Calculated properties

We ran r²SCAN on Al2InF9 [#150] and found that its ε∞ (r2SCAN) is 2.02.